Simulation summary

| Formula | Case | Theory | Remark | Result |
|---|---|---|---|---|
| reaction Ru(C6H6)(chd)* → Ru(chd)* + C6H6* on Ru(10-15) precovered with 5.9 O per nm² | 1.69 nm² cell, chd: 1,3-cyclohexadiene | r2SCAN+rVV10//rev-vdW-DF2 | the same calculation in rev-vdW-DF2 missed its lab check on clean surfaces' barriers; the layer rearranges into a higher form than its reference, and a lower one may exist; the search may have missed a lower arrangement of the layer | transition-state energy relative to the gas-phase reactant -3.30 eV |
| MoOCl3* → MoCl3* + O* on Mo(110) precovered with 10.7 NH/nm² | slab area 1.12 × 10⁻¹⁴ cm² per cell | optB88-vdW//rev-vdW-DF2 | the same calculation in rev-vdW-DF2 missed its lab check on clean surfaces' barriers; the layer rearranges into a higher form than its reference, and a lower one may exist; further bonds break past the saddle | transition-state energy relative to the gas-phase reactant -1.64 eV; ΔEa,app (covered − clean), with gas-phase reference states 3.11 eV |